With r²SCAN, we obtain for Ag2CuSn [P4/mmm] (on the lattice of Pd2CuSn) a density of states within about 0.2 eV of the Fermi energy of 0.252 states/eV per atom, an average Fermi velocity of 12.16 10⁵ m/s, a Drude plasma energy ħω_p averaged over directions of 8.446 eV, an intraband plasma frequency ω_p (E ∥ ab) of 8.356 eV, a ħω_p,c of 8.622 eV and a ρ × λ (directional average) of 8.969 10⁻¹⁶ Ω m².
With optB88-vdW, we obtain for tetragonal PbSnS₂ [P4/mmm, #123] an atomic volume of 25.9 Å³/atom.
Calculations on tetragonal ordered W₀.₅Mo₀.₅Pt₂ [P4/mmm, #123] with optB88-vdW yield a B_0 of 260 GPa.
With optB88-vdW, we obtain for orthorhombic ordered Mg₀.₅Cd₀.₂₅Zn₀.₂₅O [Pmmm, #47] an electron effective mass of 0.21 m₀.
Calculations on monoclinic ordered Sc₀.₂₅Ga₀.₂₅Al₀.₅N [Pm, #6] with HSE06 yield a calculated energy gap of 4.34 eV.
With PBEsol+U, we obtain for orthorhombic ordered Cs₀.₅Rb₁.₅NiO₂ [Amm2, #38] a magnetic moment per atom of 0.40 μB/atom.
With TM, we obtain for orthorhombic Hf₂ZrN [Immm, #71] (remark: doubtful: it includes the strain energy of another functional's geometry) a ΔE_f of -0.97 eV atom⁻¹.
Calculations on orthorhombic Mo₂PtNi [Pmmm, #47] with BEEF-vdW yield an atomic volume of 14.5 Å³/atom.
Calculations on In4PSb3 [R3m] with PBEsol yield an atomic volume of 32.2 Å³/atom.
With MACE-MPA-0 (machine-learned potential), we obtain for tetragonal LaTi₂NiPd [I4mm, #107] a ΔE_f of -0.35 eV atom⁻¹.
With r²SCAN, we obtain for orthorhombic Cd₃Hg₃Se₂Te₄ [C222, #21] a mean interatomic distance between cadmium and its 4 nearest neighbouring atoms of 2.779 Å.
With PBEsol, we obtain for Zr2AuZn [I4/mmm] (remark: without LO-TO splitting) a highest Γ-point phonon frequency of 220 cm-1.
Calculations on rhombohedral Ga₂AlB₂N₅ [R3m, #160] with r²SCAN+rVV10+SOC yield a hole effective mass m_h* harmonically averaged over directions of 0.607 m₀.
With PET-MAD-S 1.6 (machine-learned potential), we obtain for monoclinic Rb₂Ra₂S₃ [C2/m, #12] an atomic volume of 42.3 Å³/atom.
With r²SCAN, we obtain for Ga5AlAs2Sb4 [P3m1] a minimum optical phonon frequency ω_min at the Γ point (imaginary modes negative) of 32.66 cm-1.
Calculations on hexagonal Mg₄PtPdGe₂ [P6̄m2, #187] with BEEF-vdW yield a ΔE_f of -0.45 eV atom⁻¹.
With LDA, we obtain for hexagonal Ti₂CP [P6₃/mmc, #194] an atomic volume of 12.0 Å³/atom.
With MACE-MPA-0+D3(BJ) (machine-learned potential), we obtain for KNa2Sc3Se6 [Cm] a B_0 of 45 GPa.
Calculations on trigonal Zr₂WS₂Se₄ [P3m1, #156] with rVV10 (remark: without LO-TO splitting) yield a highest Γ-point phonon frequency of 319 cm-1.
With vdW-DF3-opt2, we obtain for monoclinic BaGeS₂ [Pm, #6] a calculated energy gap of 1.08 eV.
Calculations on ScIr2Pb [Fm-3m] with PBEsol (remark: without LO-TO splitting) yield a highest Γ-point phonon frequency of 223 cm-1.
With PBEsol, we obtain for monoclinic Ca₄PI₅ [C2/m, #12] a transverse sound velocity v_t of the polycrystalline aggregate of 1.832 km/s and a Θ_D (elastic) of 185.8 K.
Calculations on hexagonal Zr₃RhZn₃Ge₂ [P6̄2m, #189] with r²SCAN+SOC (remark: doubtful: it includes the strain energy of another functional's geometry) yield a ΔE_f of -0.70 eV atom⁻¹.
Calculations on rhombohedral NiSiO₃ [R3̄, #148] (-2.25% uniaxial strain along [0001]) with TASK yield a largest local magnetic moment (spin contribution) of 1.688 Bohr magnetons.